DFT results

compound & system & theory & remark & result \\
\hline
isolated La⁰–Bi⁰ atom pair & lowest electronic state found, spin-unrestricted & scalar-relativistic ωB97M-V & unlike r2SCAN's & net number of unpaired spins (0.7 Å apart) 4; net number of unpaired spins (2.2 Å apart) 0.00 \\
isolated B⁰–W⁰ atom pair & lowest electronic state found, spin-unrestricted & scalar-relativistic CCSD(T) & unlike r2SCAN's & net number of unpaired spins (1.6 Å apart) 1; net number of unpaired spins (1.8 Å apart) 1 \\
isolated system of two neutral barium atoms & lowest electronic state found, spin-unrestricted & scalar-relativistic MP2 & unlike r2SCAN's & net number of unpaired spins (0.9 Å apart) 0.00; net number of unpaired spins (1 Å apart) 0.00; net number of unpaired spins (1.3 Å apart) 2; net number of unpaired spins (1.5 Å apart) 2; net number of unpaired spins (1.6 Å apart) 2 \\
isolated Li⁰–Ar⁰ atom pair & lowest electronic state found, spin-unrestricted & scalar-relativistic ωB97M-V & unlike r2SCAN's & net number of unpaired spins (0.05 Å apart) 1; net number of unpaired spins (0.07 Å apart) 1; net number of unpaired spins (0.125 Å apart) 1 \\
an isolated pair of neutral H and Ir atoms & lowest electronic state found, spin-unrestricted & scalar-relativistic PBE0 & unlike r2SCAN's & net number of unpaired spins (0.6 Å apart) 2; net number of unpaired spins (0.7 Å apart) 2; net number of unpaired spins (0.8 Å apart) 2 \\
an isolated pair of neutral Ru and Hg atoms & lowest electronic state found, spin-unrestricted & scalar-relativistic LDA & unlike r2SCAN's & net number of unpaired spins (0.4 Å apart) 2; net number of unpaired spins (1.5 Å apart) 0.00; net number of unpaired spins (1.6 Å apart) 0.00; net number of unpaired spins (2.2 Å apart) 2; net number of unpaired spins (2.4 Å apart) 2 \\
isolated Cd⁰–Bi⁰ atom pair & lowest electronic state found, spin-unrestricted & scalar-relativistic r²SCAN & - & net number of unpaired spins (0.4 Å apart) 1; net number of unpaired spins (0.45 Å apart) 1; net number of unpaired spins (0.5 Å apart) 1; net number of unpaired spins (0.7 Å apart) 1; net number of unpaired spins (0.8 Å apart) 1; net number of unpaired spins (0.9 Å apart) 1 \\
isolated Na⁰–I⁰ atom pair & lowest electronic state found, spin-unrestricted & scalar-relativistic r²SCAN & - & net number of unpaired spins (1.1 Å apart) 0.00; net number of unpaired spins (1.2 Å apart) 0.00; net number of unpaired spins (1.3 Å apart) 0.00; net number of unpaired spins (1.4 Å apart) 0.00; net number of unpaired spins (1.5 Å apart) 0.00; net number of unpaired spins (1.6 Å apart) 0.00 \\
isolated Ti⁰–Ru⁰ atom pair & lowest electronic state found, spin-unrestricted & scalar-relativistic PBE0 & unlike r2SCAN's & net number of unpaired spins (0.45 Å apart) 2; net number of unpaired spins (0.5 Å apart) 2 \\
isolated Cl⁰–Zr⁰ atom pair & lowest electronic state found, spin-unrestricted & scalar-relativistic CCSD(T) & unlike r2SCAN's & net number of unpaired spins (1 Å apart) 1; net number of unpaired spins (1.3 Å apart) 1 \\
isolated Ca⁰–Kr⁰ atom pair & lowest electronic state found, spin-unrestricted & scalar-relativistic r²SCAN & - & net number of unpaired spins (3.25 Å apart) 0.00; net number of unpaired spins (3.5 Å apart) 0.00; net number of unpaired spins (3.75 Å apart) 0.00; net number of unpaired spins (4 Å apart) 0.00 \\
isolated Mo⁰–Pt⁰ atom pair & lowest electronic state found, spin-unrestricted & scalar-relativistic r²SCAN & - & net number of unpaired spins (0.8 Å apart) 4; net number of unpaired spins (0.9 Å apart) 4; net number of unpaired spins (1 Å apart) 4; net number of unpaired spins (1.1 Å apart) 4; net number of unpaired spins (1.2 Å apart) 4; net number of unpaired spins (1.3 Å apart) 4 \\
isolated Hg⁰–Bi⁰ atom pair & lowest electronic state found, spin-unrestricted & scalar-relativistic MP2 & unlike r2SCAN's & net number of unpaired spins (2.4 Å apart) 1 \\
isolated Y⁰–Te⁰ atom pair & lowest electronic state found, spin-unrestricted & scalar-relativistic PBE0 & unlike r2SCAN's & net number of unpaired spins (1.6 Å apart) 1 \\
isolated Ne⁰–Rb⁰ atom pair & lowest electronic state found, spin-unrestricted & scalar-relativistic r²SCAN & - & net number of unpaired spins (1.8 Å apart) 1; net number of unpaired spins (2 Å apart) 1; net number of unpaired spins (2.2 Å apart) 1; net number of unpaired spins (2.4 Å apart) 1; net number of unpaired spins (2.6 Å apart) 1; net number of unpaired spins (2.8 Å apart) 1 \\
isolated Ge⁰–In⁰ atom pair & lowest electronic state found, spin-unrestricted & scalar-relativistic Hartree-Fock & unlike r2SCAN's & net number of unpaired spins (0.35 Å apart) 3 \\